First-principles data

formula	symmetry	system	functional	remark	result	lab value
TiNiSi4	R-3m	-	DFT-HSE06	-	elastic constant C33 316.1 GPa; elastic constant C44 107.9 GPa; Poisson's ratio (Hill average) 0.262; longitudinal speed of sound in a polycrystal 7.843 km/s; transverse speed of sound in a polycrystal 4.455 km/s; elastic Debye temperature 605.2 K	-
ordered Ga$_{0.25}$In$_{0.75}$P	Pmn2$_{1}$	-	DFT-PBEsol	-	volume 24 Å³ per atom	-
Zr$_{2}$HfNbSe$_{8}$	C2/m	-	DFT-HSE06	doubtful: it includes the strain energy of another functional's geometry	formation energy -1.3 eV per atom	-
MnHgS$_{2}$	P3m1	on the lattice of CdHgS2	HISS	-	largest spin moment on one atom 4.619 μB	-
ordered Zr$_{0.75}$Ti$_{0.25}$S$_{2}$	R$\bar{3}$m	at 2 GPa	PET-OMAD-S+D3(BJ) (machine-learned potential)	without LO-TO splitting	highest zone-center phonon frequency 356 cm⁻¹	-
MgSc2HfN4	P2/m	+2% uniaxial strain along [100]	HISS+SOC	-	volume 11 Å³ per atom	-
ordered In$_{0.2}$Al$_{0.8}$P	I$\bar{4}$	-	r2SCAN+D3(BJ)	doubtful: it includes the strain energy of another functional's geometry	formation energy -0.7 eV per atom	-
chalcopyrite MgGeSb$_{2}$	-	-	r2SCAN+rVV10	-	formation energy -0.1 eV per atom	-
LiVOsPb	F-43m	-	vdW-DF-cx	-	shear modulus (Hill average) 34.80 GPa; Young's modulus (Hill average) 97.59 GPa; elastic constant C11 204.9 GPa; elastic constant C12 146.9 GPa; elastic constant C44 39.31 GPa	-
Fe$_{2}$BiSbO$_{8}$	Immm	+2.4% uniaxial strain along [100], other dimensions held	r2SCAN+rVV10	-	net magnetic moment 0.0 μB per atom	-
HfNb$_{2}$Mo	P4/mmm	+3% shear strain between [001] and [100]	LAK	-	density of states within about 0.2 eV of the Fermi level 1.118 states/eV per atom; mean Fermi velocity 4.339 10⁵ m/s	-
KSc2NbO6	R3	-	DFT-PBEsol	-	lowest optical phonon at the zone centre (negative if imaginary) 123.3 cm⁻¹; mean electronic relative permittivity 4.609; long-wavelength refractive index (mean over directions) 2.147; birefringence (extraordinary less ordinary index) -0.065	-
Hf$_{3}$Cu$_{2}$	I4/mmm	at 4 GPa	r2SCAN+SOC	-	volume 17 Å³ per atom	-
Pb$_{4}$SO$_{3}$	Pm	-	rVV10	-	mean electron effective mass 0.49 electron masses	-
Cu$_{3}$In$_{2}$GaO$_{6}$	C2/m	-	DFT-HSE06	doubtful: it includes the strain energy of another functional's geometry	formation energy -1.3 eV per atom	-
InB3AsPSb2	P1	-	DFT-r2SCAN	-	mean distance from As to its 3 nearest neighbours 2.151 Å	-
W2SiGe	P2/m	-	N12	-	formation energy 0.2 eV per atom	-
ordered Mo$_{1.5}$W$_{0.5}$IrCu	C222	-	RPA@r2SCAN	-	energy of mixing from W2IrCu and Mo2IrCu in the I4/mmm structure -3.290 meV/atom	-
Co2PtPd	P4/mmm	-	DFT-r2SCAN	without LO-TO splitting	highest zone-center phonon frequency 229 cm⁻¹	-
anatase-type SnO2	I41/amd	-	DFT-HSE06	-	computed band gap 3.5 eV	SnO2 (rutile, P42/mnm): band gap = 3.7 eV
BaSbO$_{3}$	P$\bar{1}$	-	DFT (LDA)	doubtful: it includes the strain energy of another functional's geometry	formation energy -2.4 eV per atom	-
V5Pd	Cmmm	-	DFT-HSE06	-	lowest optical phonon at the zone centre (negative if imaginary) 150.4 cm⁻¹	-
LiNbO3-type MgTiO3	R3c	-0.5% uniaxial strain along [0001]	DFT-r2SCAN	-	mean transverse strain 0.110 %	-
Ti$_{2}$V$_{3}$S$_{4}$Se$_{6}$	P3m1	on the lattice of Ti2Sn3S4Se6	DFT-HSE06	-	density of states within about 0.4 eV of the Fermi level 0.275 states/eV per atom; spin polarisation near the Fermi level 73.38 %; largest spin moment on one atom 1.833 μB	-
smithsonite (zinc(II) carbonate)	-	-3% biaxial strain in the (11-20) plane	DFT-HSE06	-	computed smallest direct gap 6.848 eV	-
CsKPdC$_{2}$	P3m1	-	DFT (LDA)	-	formation energy 0.1 eV per atom	-
Mg3ZnO4	P-6m2	-	CAM-B3LYP	-	computed smallest direct gap 7.669 eV	-
MgPt6Pd	Fm-3m	-	DFT (LDA)	-	formation energy -0.3 eV per atom	-
Ag$_{2}$HfP$_{2}$	P$\bar{3}$m1	-	DFT (LDA)	-	formation energy -0.4 eV per atom	-
V$_{4}$ZnAlC$_{2}$	P$\bar{6}$m2	-	DFT-r2SCAN	-	formation energy -0.5 eV per atom	-
BeAl$_{2}$SiN$_{4}$	I$\bar{4}$2m	-	HSE06+BSE	-	refractive index at 589 nm with excitons 2.155	-
Y$_{2}$AgAuTe	P$\bar{6}$m2	-	DFT-r2SCAN	without LO-TO splitting	highest zone-center phonon frequency 196 cm⁻¹	-